DFT results

LaH2F in #191 (-1% [11-20] uniaxial strain) was studied in DFT-PBEsol, where its lowest q = 0 optical phonon frequency ν_opt (minus sign if imaginary) equals 39.87 cm⁻¹ and its mean clamped-ion dielectric constant equals 3.988. Within DFT-PBE, ScInN2 in P4/mmm (at 4.5 GPa) is found to have a lowest q = 0 optical phonon frequency ν_opt (minus sign if imaginary) of 150.8 cm⁻¹. SnSiO4 in #4 was studied in MACE-MPA-0+D3(BJ) (machine-learned potential), where its lowest q = 0 optical phonon frequency ν_opt (minus sign if imaginary) equals 82.37 cm⁻¹. AgLiCl2 in #166 (under uniaxial strain of +1.6% in the [1-100] direction, other dimensions fixed) was studied in optB88-vdW, where its lowest q = 0 optical phonon frequency ν_opt (minus sign if imaginary) equals 79.92 cm⁻¹. bismuth chloride in #221 ((001) in-plane biaxial strain of +2%) was studied in DFT-PBEsol, where its lowest q = 0 optical phonon frequency ν_opt (minus sign if imaginary) equals -103.8 cm⁻¹. TaHf2ScO8 in #82 was studied in DFT-PBEsol, where its lowest q = 0 optical phonon frequency ν_opt (minus sign if imaginary) equals 74.10 cm⁻¹, its mean clamped-ion dielectric constant equals 5.359, its long-wavelength index of refraction (isotropic average) equals 2.315 and its birefringence (ne − no) equals -0.111. Within PET-MAD-S 1.6 (machine-learned potential), SnGe2TiO8 in Cmm2 is found to have a lowest q = 0 optical phonon frequency ν_opt (minus sign if imaginary) of 118.7 cm⁻¹. B20 ruthenium monosilicide (-1.5% [111] uniaxial strain) was studied in PET-OMat-S (machine-learned potential), where its lowest q = 0 optical phonon frequency ν_opt (minus sign if imaginary) equals 128.3 cm⁻¹. Within DFT (LDA), SiSn in #186 ((0001) in-plane biaxial strain of +0.5%) is found to have a lowest q = 0 optical phonon frequency ν_opt (minus sign if imaginary) of 41.63 cm⁻¹. Within SevenNet-l3i5 (machine-learned potential), MgZnGe2O6 in R3 is found to have a lowest q = 0 optical phonon frequency ν_opt (minus sign if imaginary) of 122.4 cm⁻¹. Sn2OsLiO6 in #225 was studied in MACE-MPA-0 (machine-learned potential), where its lowest q = 0 optical phonon frequency ν_opt (minus sign if imaginary) equals -205.1 cm⁻¹. LiPtSi in #216 ((001) in-plane biaxial strain of +3%) was studied in DFT-r2SCAN, where its lowest q = 0 optical phonon frequency ν_opt (minus sign if imaginary) equals 236.7 cm⁻¹. Within MACE-MPA-0 (machine-learned potential), CdCoB2 in #38 is found to have a lowest q = 0 optical phonon frequency ν_opt (minus sign if imaginary) of 33.60 cm⁻¹. Within PET-OMat-S (machine-learned potential), Cu2NbZr in #38 is found to have a lowest q = 0 optical phonon frequency ν_opt (minus sign if imaginary) of 93.95 cm⁻¹. Within DFT-PBE, KNaSbNbO6 in F-43m is found to have a lowest q = 0 optical phonon frequency ν_opt (minus sign if imaginary) of -33.26 cm⁻¹, a mean clamped-ion dielectric constant of 4.751, a long-wavelength index of refraction (isotropic average) of 2.180 and a birefringence (ne − no) of 0.000. VMn in Pm-3m (-3% biaxial strain in the (001) plane) was studied in DFT-PBEsol, where its lowest q = 0 optical phonon frequency ν_opt (minus sign if imaginary) equals 277.8 cm⁻¹. Nb2CN in #164 (+2% (0001) biaxial strain, out-of-plane dimension fixed) was studied in DFT-PBEsol, where its lowest q = 0 optical phonon frequency ν_opt (minus sign if imaginary) equals 158.0 cm⁻¹. Within DFT (LDA), hexagonal molybdenum phosphide is found to have a lowest q = 0 optical phonon frequency ν_opt (minus sign if imaginary) of 415.6 cm⁻¹. Ga2InP3 in #156 was studied in DFT-PBEsol, where its lowest q = 0 optical phonon frequency ν_opt (minus sign if imaginary) equals 54.03 cm⁻¹. Within DFT (LDA), Cu2TeBr2 in #47 is found to have a lowest q = 0 optical phonon frequency ν_opt (minus sign if imaginary) of -40.52 cm⁻¹. Within r2SCAN+rVV10, Sb2Se2Te in #166 ((0001) in-plane biaxial strain of -1%) is found to have a lowest q = 0 optical phonon frequency ν_opt (minus sign if imaginary) of 55.13 cm⁻¹. Ba6N2PSb in #123 was studied in PET-OMat-S (machine-learned potential), where its lowest q = 0 optical phonon frequency ν_opt (minus sign if imaginary) equals -130.7 cm⁻¹. Within WC, MgCuS2 in #12 is found to have a lowest q = 0 optical phonon frequency ν_opt (minus sign if imaginary) of 72.29 cm⁻¹. Al2V in #191 was studied in MACE-MPA-0 (machine-learned potential), where its lowest q = 0 optical phonon frequency ν_opt (minus sign if imaginary) equals -41.33 cm⁻¹. PtIrW5Nb in #25 was studied in PET-OMat-S (machine-learned potential), where its lowest q = 0 optical phonon frequency ν_opt (minus sign if imaginary) equals 75.14 cm⁻¹. KLiMn3O6 in C2 was studied in SevenNet-0+D3(BJ) (machine-learned potential), where its lowest q = 0 optical phonon frequency ν_opt (minus sign if imaginary) equals -171.8 cm⁻¹. AuLa in #63 ((001) in-plane biaxial strain of -1%) was studied in PET-OMat-S (machine-learned potential), where its lowest q = 0 optical phonon frequency ν_opt (minus sign if imaginary) equals 56.45 cm⁻¹. FeGeSiO6 in P2 was studied in MACE-MPA-0 (machine-learned potential), where its lowest q = 0 optical phonon frequency ν_opt (minus sign if imaginary) equals -73.31 cm⁻¹. Ga4AlBN6 in #156 was studied in MACE-MPA-0 (machine-learned potential), where its lowest q = 0 optical phonon frequency ν_opt (minus sign if imaginary) equals -58.20 cm⁻¹. AlInAsSb in #156 was studied in PBE+rVV10L, where its lowest q = 0 optical phonon frequency ν_opt (minus sign if imaginary) equals 39.33 cm⁻¹. Within MACE-MPA-0 (machine-learned potential), TiHfSe4 in #119 is found to have a lowest q = 0 optical phonon frequency ν_opt (minus sign if imaginary) of -118.1 cm⁻¹. Y6ScGaN8 in C2/m was studied in PET-OMAD-S (machine-learned potential), where its lowest q = 0 optical phonon frequency ν_opt (minus sign if imaginary) equals -57.99 cm⁻¹.